LiSrBS3(100) slab (Pnma, #62), outermost layer half a layer of Li, subsurface S | r2SCAN | calculated E_gap at the surface: 2.55 eV
SrCaYRuO6(010) slab (Pc, #7), outermost layer O, subsurface O and Ca | r2SCAN | calculated E_gap at the surface: 1.17 eV